Li2TaNbO6 [R3], neutral Li vacancy (site 1 of 2), 40-atom cell by GGA-PBE -> net magnetic moment of the simulation cell (spin only) 1 μ_B, largest single-site spin moment (m_max) 0.076 μ_B
In [Im-3m] by PBE+D3(BJ) -> N(E) within ~0.2 eV of E_F 0.474 states/eV per atom, mean carrier speed at the Fermi energy 14.51 10⁵ m/s